{"compound": "Zn2PSe4", "space_group": "I-42m", "method": "HSE06 hybrid DFT", "remark": "doubtful: it includes the strain energy of another functional's geometry", "ΔH_f [eV/atom]": -0.34}
{"compound": "KLaSe2", "space_group": "P63/mmc", "method": "HSE06 hybrid DFT", "remark": "doubtful: it includes the strain energy of another functional's geometry", "ΔH_f [eV/atom]": -2.03}
{"compound": "Ca2In4SO7", "space_group": "R3m", "method": "r2SCAN meta-GGA", "ΔH_f [eV/atom]": -2.07}
{"compound": "Cs4AuIBrCl", "space_group": "P2/m", "method": "PBEsol+SOC", "remark": "doubtful: it includes the strain energy of another functional's geometry", "ΔH_f [eV/atom]": -1.40}
{"compound": "MgY2Au", "space_group": "P4/mmm", "method": "DFT-LDA", "ΔH_f [eV/atom]": -0.51}
{"compound": "PdAlSn", "space_group": "F-43m", "method": "HSE06 hybrid DFT", "ΔH_f [eV/atom]": -0.59}
{"compound": "AuSb2", "space_group": "Pnnm", "method": "SCAN+rVV10", "ΔH_f [eV/atom]": -0.16, "observed": "AuSb2 (Pa-3): formation enthalpy -4.65 kcal/mol (298 K)"}
{"compound": "BaLu2S4", "space_group": "Fd-3m", "method": "r2SCAN+D3(BJ)-ATM", "ΔH_f [eV/atom]": -2.36}
{"compound": "Au2Ga2SeTe3", "space_group": "C2", "method": "PET-OMat-S (machine-learned potential)", "ΔH_f [eV/atom]": -0.26}
{"compound": "Sr2CdBi2", "space_group": "Cmc21", "method": "DFT (PBEsol)", "ΔH_f [eV/atom]": -0.74}
{"compound": "Ag2HgSnS2TeSe", "space_group": "P1", "method": "MACE-MPA-0 (machine-learned potential)", "ΔH_f [eV/atom]": -0.22}
{"compound": "BaHOCl", "space_group": "P63mc", "method": "PBEsol+D3(BJ)", "remark": "doubtful: it includes the strain energy of another functional's geometry", "ΔH_f [eV/atom]": -2.25, "observed": "BaCl2Ba(OH)2 (phase not stated): formation enthalpy -1824.4 kJ/mol (298 K)"}